Computed values

With r2SCAN on r2SCAN+rVV10 geometries, we obtain for an O atom (in C6H20HfN3O3Sn; bonded to Sn and Hf; accepting an H bond from O) of the adsorbed product of the step Hf-O-H* + Sn(NMe2)4 → Hf-O-Sn(NMe2)3* + HNMe2 (earlier: HfCl4 binds at O-H and loses Cl as HCl, then H2O replaces the grafted group's Cl with OH, releasing HCl (three times)) on α-cristobalite SiO2(101) with 4.9 single silanols per nm² (coverage 0.61 per nm²) (remark: the product may have lower forms) an initial-state Bader charge of O (no core hole) of -1.27 e, a q_Bader(O) with the core hole (hole charge included) of -0.77 e and a screening electrons gained by the adsorbate with the core hole (Bader count, which overstates charge transfer) of 0.14. With r2SCAN on r2SCAN+rVV10 geometries, we obtain for a surface O atom (bonded to 2 Hf, and to Si of the adsorbate; level with the adsorbate-free surface's top heavy atom) beside the adsorbed product of the step SiMe3Cl → SiMe3* + Cl* on bare m-HfO2(-111) surface (coverage 0.76 per nm²) (remark: the product may have lower forms) an initial-state Bader charge of O (no core hole) of -1.49 e and a q_Bader(O) with the core hole (hole charge included) of -0.88 e. With r2SCAN on r2SCAN+rVV10 geometries, we obtain for an O atom (bonded to O and Al of the surface) of adsorbed atomic O on bare α-Al2O3(0001) (coverage 0.73 per nm²) an initial-state Bader charge of O (no core hole) of -0.68 e.